Calculated properties

iridium in Fm-3m, cubic, freestanding 1.16-nm-thick (100)-oriented thin film, 6 monolayers / RPBE on rescaled r2SCAN geometries / density of states at the Fermi level 1.06 states/(eV atom)